Computed values

We ran HSE06@PBE on a (001) slab of molybdomenite (O3PbSe) (slab thickness = 6.4 Å) and found that its theoretical VBM–CBM gap is 4.96 eV. When bulk O3PbSe (P21/m) is measured, the band gap is 3.17 eV.